Calculated properties

Crystal & Symmetry & Case & Theory & Volume [Å³/atom] \\
\hline
ordered Ge$_{0.2}$Si$_{0.8}$C & Cm & biaxially strained by +4.5% in the (100) plane & GFN1-xTB (tight binding) & 12 \\
PtNiCu3 & R3m & +2% biaxial strain in the (0001) plane & EAM (force field) & 12 \\